crystal & symmetry & theory & result \\
\hline
PtZr$_{3}$S$_{6}$Se$_{2}$ & R$\bar{3}$m & GFN1-xTB (tight binding) & volume 22.6 Å³/atom \\
Ca$_{4}$Au$_{4}$AlCd & Pmmm & r2SCAN & density of states within about 0.2 eV of the Fermi level 0.498 states/eV per atom \\
LiAlW$_{2}$O$_{8}$ & P$\bar{3}$m1 & PBEsol & static dielectric constant 10.4 \\
CoIr$_{2}$Ge$_{4}$ & C2/m & LDA & magnetic moment 0.03 μB/atom \\